1. Al2InP3 (space group Cc, No. 9): ensemble Monte Carlo (on r2SCAN's valleys corrected by HSE06) electron drift velocity at 100 kV/cm and 600 K 0.78 10⁷ cm/s